When InGaP₂ (space group P3m1) ((0001) plane strained biaxially by +3%) is calculated with GFN1-xTB (tight binding), the elastic strain energy is 17.52 meV atom⁻¹ and the mean in-plane normal stress in the tension-positive convention is 3.716 GPa.